Ca₂PdAu₃Ga₄ in P4̄m2 was studied in r²SCAN, where its ρ × λ (worst axis) equals 56.6 ×10⁻¹⁶ Ω m².

Within r²SCAN, Zr₂Mo₄Ga₃C₃ in C2/c is found to have a ρ × λ (worst axis) of 39.4 ×10⁻¹⁶ Ω m².

Pt₂CoGe in Fmmm was studied in r²SCAN, where its ρ × λ (worst axis) equals 82.3 ×10⁻¹⁶ Ω m².

Hf2Zr3Sb3 in P63/mcm was studied in r²SCAN, where its ρ × λ (worst axis) equals 33.1 ×10⁻¹⁶ Ω m² and its degree of transport spin polarisation equals -19 %.

Within r²SCAN, SrIrB in Cmce is found to have a ρ × λ (worst axis) of 99.3 ×10⁻¹⁶ Ω m².

ScPtP in P-6m2 was studied in r²SCAN, where its ρ × λ (worst axis) equals 17.9 ×10⁻¹⁶ Ω m².

Within r²SCAN, Zn2GaAl6 in C2/m is found to have a ρ × λ (worst axis) of 8.19 ×10⁻¹⁶ Ω m².

Within r²SCAN, YAg₄ in I4/m is found to have a ρ × λ (worst axis) of 18.5 ×10⁻¹⁶ Ω m².